- parallel bilayer of GaSe-type AlSe in AbbA AbbA stacking, anion positions in capital letters, lowest atomic plane first: r2SCAN+rVV10 (remark: not checked against measurements) energy relative to AbbA BccB stacking 59.73 meV per unit cell, interlayer spacing between the facing atomic planes 3.982 Å